| Crystal | Space group | Case | Theory | Remark | Highest optical phonon frequency at Γ [1/cm] |
|---|---|---|---|---|---|
| Co2Pd | P-3m1, no. 164 | (0001) biaxial strain, ε = -3% | DFT (PBEsol) | without LO-TO splitting | 298 |
| antifluorite Rb2S | Fm-3m, no. 225 | pressurized to 1 GPa | DFT (PBEsol) | without LO-TO splitting | 161 |